Computed values

Zn occupying one In site near the interface between (001)-oriented bixbyite In2O3 and an amorphous Al2O3 overlayer, site in bixbyite In2O3, depth 3.9 Å, origin at interface 1 by TASK (remark: one site in one model; the same calculation in HSE06 missed its lab check) => E(+1/-1) − E_V in bixbyite In2O3 0.04 eV
clean GaN(11-20) surface, reaction Mg(C5H5)2(g) → MgC5H5* + C5H5* (dissociative adsorption; MgC5H5 goes to the Ga atom and C5H5 to the N atom) at two bonded surface atoms (bare Ga and bare N), periodic surface cell, 1.14 nm² by ωB97M-V//r²SCAN+rVV10 (remark: r2SCAN+rVV10 missed its lab check on barriers; a higher saddle may lie on the way; a lower path may exist; crowded by its periodic images; one fragment hasn't reached its own site; the saddle covers only a later part of the step; the saddle covers only part of the step) => activation energy from the start of the reaction path 1.29 eV, ΔE‡ measured from the infinitely separated reactants -0.40 eV, reverse activation energy 1.06 eV, energetic span of the reaction path (largest rise from any state to a later one) 1.29 eV